Simulation summary

Within r2SCAN+rVV10, H2 adsorbed on bare Rh(111) slab (0.99 nm² cell) (remark: r2SCAN+rVV10's magnetism here may be an artefact; the adsorbed molecule has a nearly broken bond) is found to have a shortest distance from the molecule's H to the surface's Rh of 1.63 Å, an elongation of the molecule's most stretched H-H bond on adsorption of 31 % and a net Bader charge of the adsorbed molecule of 0.01 e.